DFT results

LDA predicts that the (010) surface of CrIr2Rh (Ama2) (9.3 Å film) (remark: doubtful: it includes the strain energy of another functional's geometry) has a surface energy γ of 3.40 J/m2.